Simulation summary

| compound | symmetry | method | remark | alloy formation enthalpy from the I4̄2m parent compounds Zr₃Pt₄As₄ and Zr₃Pd₄As₄ [meV atom⁻¹] |
|---|---|---|---|---|
| Zr₃Pd₂Pt₂As₄ | Fmm2 | HISS | doubtful: it includes the strain energy of another functional's geometry | -0.464 |